AlPdSrBa [R3m, No. 160], (11-20) surface plane, 8.8 Å thick; r2SCAN; mean distance to the nearest neighbour: 2.819 Å; distance between the film's outermost nuclei: 7.105 Å; shortest distance between two atoms: 2.446 Å
Al2Y6C [Fm-3m, No. 225], (1 1 1) surface plane, 5.5 Å thick; r2SCAN; mean distance to the nearest neighbour: 2.589 Å; distance between the film's outermost nuclei: 2.878 Å; shortest distance between two atoms: 2.410 Å
Co4CaAs2 [P4_2/mnm, No. 136], (1 0 0) surface plane, 14.4 Å thick; r2SCAN; mean distance to the nearest neighbour: 2.445 Å; distance between the film's outermost nuclei: 14.42 Å; shortest distance between two atoms: 2.278 Å
MoSeTe [P6_3mc, No. 186], sheet, layer count 1; rev-vdW-DF2; mean distance to the nearest neighbour: 2.608 Å; height between the outermost atoms: 3.493 Å; lattice constant a: 3.415 Å
Sn6CuNi [R-3, No. 148], (10-10) surface plane, 8.9 Å thick; PBEsol; mean distance to the nearest neighbour: 2.586 Å; distance between the film's outermost nuclei: 7.388 Å; shortest distance between two atoms: 2.510 Å
Zr3Fe2Au [P4/mmm], (101) surface, 8.9 Å film; PBEsol; mean distance to the nearest neighbour: 2.605 Å; distance between the film's outermost nuclei: 7.256 Å; shortest distance between two atoms: 2.424 Å
Mo3VTa2 [P4/mmm, No. 123], (1 0 1) surface plane, 6.0 Å thick; r2SCAN; mean distance to the nearest neighbour: 2.577 Å; distance between the film's outermost nuclei: 4.732 Å; shortest distance between two atoms: 2.476 Å
Mg4Sr [I4/m, No. 87], (0 0 1) surface plane, 10.6 Å thick; PBEsol; mean distance to the nearest neighbour: 3.014 Å; distance between the film's outermost nuclei: 8.536 Å; shortest distance between two atoms: 2.885 Å
Nb2Zr2C3 [R-3m, No. 166], (11-20) surface plane, 8.0 Å thick; r2SCAN; mean distance to the nearest neighbour: 2.142 Å; distance between the film's outermost nuclei: 6.696 Å; shortest distance between two atoms: 2.056 Å
Zr3O [R-3c, No. 167], (10-10) surface plane, 4.8 Å thick; r2SCAN; mean distance to the nearest neighbour: 2.164 Å; distance between the film's outermost nuclei: 3.151 Å; shortest distance between two atoms: 2.066 Å
Ga2Ti6C [Fm-3m, No. 225], (1 1 1) surface plane, 14.0 Å thick; PBEsol; mean distance to the nearest neighbour: 2.234 Å; distance between the film's outermost nuclei: 11.81 Å; shortest distance between two atoms: 2.033 Å
AuMg2BaSi [I4mm, No. 107], (1 0 0) surface plane, 6.8 Å thick; r2SCAN; mean distance to the nearest neighbour: 2.783 Å; distance between the film's outermost nuclei: 4.535 Å; shortest distance between two atoms: 2.522 Å